{"formula": "CoPtGe2", "sg": "Pmc21", "xc": "DFT-r2SCAN", "Co 3d electron count per atom (filled states)": 8.0, "EF-referenced center of mass of the occupied Co 3d partial DOS [eV]": -1.83, "Pt 5d electron count per atom (filled states)": 8.9, "EF-referenced center of mass of the occupied Pt 5d partial DOS [eV]": -4.12, "Ge 4s electron count per atom (filled states)": 1.5, "EF-referenced center of mass of the occupied Ge 4s partial DOS [eV]": -9.14}
{"formula": "tetragonal Pr₁₂Pt₇In", "sg": "I4/mcm", "xc": "DFT-r2SCAN", "Pr 5d electron count per atom (filled states)": 2.2, "EF-referenced center of mass of the occupied Pr 5d partial DOS [eV]": -2.07, "Pt 5d electron count per atom (filled states)": 8.9, "EF-referenced center of mass of the occupied Pt 5d partial DOS [eV]": -3.44, "In 5s electron count per atom (filled states)": 1.3, "EF-referenced center of mass of the occupied In 5s partial DOS [eV]": -5.46}
{"formula": "LaRuGeN", "sg": "P4/nmm", "xc": "DFT-r2SCAN", "La 5d electron count per atom (filled states)": 1.5, "EF-referenced center of mass of the occupied La 5d partial DOS [eV]": -3.28, "La 4f electron count per atom (filled states)": 0.2, "EF-referenced center of mass of the occupied La 4f partial DOS [eV]": -2.50, "Ru 4d electron count per atom (filled states)": 7.5, "EF-referenced center of mass of the occupied Ru 4d partial DOS [eV]": -2.33}
{"formula": "tetragonal Mg₅Ga₄Sn", "sg": "P4/mmm", "xc": "DFT-r2SCAN", "Sn 5p electron count per atom (filled states)": 3.2, "EF-referenced center of mass of the occupied Sn 5p partial DOS [eV]": -3.38}
{"formula": "hexagonal GdPt₂Sn", "sg": "P6₃/mmc", "xc": "DFT-r2SCAN", "Sn 5s electron count per atom (filled states)": 1.4, "EF-referenced center of mass of the occupied Sn 5s partial DOS [eV]": -8.15, "Sn 5p electron count per atom (filled states)": 2.7, "EF-referenced center of mass of the occupied Sn 5p partial DOS [eV]": -3.60}
{"formula": "tetragonal LaTaNbRu₂", "sg": "I-4m2", "xc": "DFT-r2SCAN", "La 5d electron count per atom (filled states)": 2.1, "EF-referenced center of mass of the occupied La 5d partial DOS [eV]": -2.06, "La 4f electron count per atom (filled states)": 0.2, "EF-referenced center of mass of the occupied La 4f partial DOS [eV]": -1.71, "Ta 5d electron count per atom (filled states)": 3.8, "EF-referenced center of mass of the occupied Ta 5d partial DOS [eV]": -2.40}
{"formula": "monoclinic BaDyFe₄O₇", "sg": "P2₁", "xc": "r2SCAN+U", "Ba 5p electron count per atom (filled states)": 5.9, "barycentre of the filled part of the Ba 5p band referenced to the valence band edge Ev [eV]": -12.58, "Dy 5d electron count per atom (filled states)": 1.2, "barycentre of the filled part of the Dy 5d band referenced to the valence band edge Ev [eV]": -4.32, "Fe 3d electron count per atom (filled states)": 6.1, "barycentre of the filled part of the Fe 3d band referenced to the valence band edge Ev [eV]": -4.25}
{"formula": "orthorhombic Sr₅Sn₂", "sg": "Ibam", "xc": "DFT-r2SCAN", "Sn 5s electron count per atom (filled states)": 1.7, "EF-referenced center of mass of the occupied Sn 5s partial DOS [eV]": -6.90, "Sn 5p electron count per atom (filled states)": 4.4, "EF-referenced center of mass of the occupied Sn 5p partial DOS [eV]": -1.51}
{"formula": "hexagonal LaCuAu", "sg": "P-6m2", "xc": "DFT-r2SCAN", "Au 5d electron count per atom (filled states)": 9.6, "EF-referenced center of mass of the occupied Au 5d partial DOS [eV]": -5.12}
{"formula": "tetragonal Cs₄KCuO₂S", "sg": "P4/mmm", "xc": "r2SCAN+rVV10", "O 2p electron count per atom (filled states)": 5.3, "barycentre of the filled part of the O 2p band referenced to the valence band edge Ev [eV]": -2.28, "S 3p electron count per atom (filled states)": 5.4, "barycentre of the filled part of the S 3p band referenced to the valence band edge Ev [eV]": -1.50}
{"formula": "triclinic C₁₆H₁₄N₄O₅", "sg": "P-1", "xc": "r2SCAN+rVV10", "N 2p electron count per atom (filled states)": 3.3, "barycentre of the filled part of the N 2p band referenced to the valence band edge Ev [eV]": -4.61}
{"formula": "SrNbIr2Al", "sg": "I-4m2", "xc": "DFT-r2SCAN", "Nb 4d electron count per atom (filled states)": 4.2, "EF-referenced center of mass of the occupied Nb 4d partial DOS [eV]": -2.92, "Ir 5d electron count per atom (filled states)": 8.1, "EF-referenced center of mass of the occupied Ir 5d partial DOS [eV]": -3.26, "Al 3p electron count per atom (filled states)": 2.2, "EF-referenced center of mass of the occupied Al 3p partial DOS [eV]": -3.61}
{"formula": "ZrNiAuIn", "sg": "F-43m", "xc": "DFT-r2SCAN", "Zr 4d electron count per atom (filled states)": 3.2, "EF-referenced center of mass of the occupied Zr 4d partial DOS [eV]": -2.65, "Ni 3d electron count per atom (filled states)": 8.9, "EF-referenced center of mass of the occupied Ni 3d partial DOS [eV]": -1.50, "Au 5d electron count per atom (filled states)": 9.5, "EF-referenced center of mass of the occupied Au 5d partial DOS [eV]": -5.60}
{"formula": "Cs2YMg3F12", "sg": "R-3m", "xc": "DFT-r2SCAN", "Cs 5p electron count per atom (filled states)": 6.0, "EF-referenced center of mass of the occupied Cs 5p partial DOS [eV]": -4.51, "Y 4d electron count per atom (filled states)": 1.0, "EF-referenced center of mass of the occupied Y 4d partial DOS [eV]": -1.90, "F 2p electron count per atom (filled states)": 5.7, "EF-referenced center of mass of the occupied F 2p partial DOS [eV]": -1.22}
{"formula": "Ca12Zn6Al", "sg": "Im-3", "xc": "DFT-r2SCAN", "Zn 3d electron count per atom (filled states)": 10, "EF-referenced center of mass of the occupied Zn 3d partial DOS [eV]": -7.32, "Al 3p electron count per atom (filled states)": 3.9, "EF-referenced center of mass of the occupied Al 3p partial DOS [eV]": -0.90}
{"formula": "monoclinic Ag₂Cu₂AsO₆", "sg": "C2/m", "xc": "r2SCAN+U", "Ag 4d electron count per atom (filled states)": 9.7, "EF-referenced center of mass of the occupied Ag 4d partial DOS [eV]": -2.85, "Cu 3d electron count per atom (filled states)": 9.2, "EF-referenced center of mass of the occupied Cu 3d partial DOS [eV]": -3.82, "As 4s electron count per atom (filled states)": 0.7, "EF-referenced center of mass of the occupied As 4s partial DOS [eV]": -10.05}